Pd₅PtSn₂ in I4/mmm, #139 by revTPSS (remark: doubtful: it includes the strain energy of another functional's geometry) => energy of mixing ΔE_mix (reference states: Pt₃Sn and Pd₃Sn, both in space group Pm3̄m) -9.232 meV/atom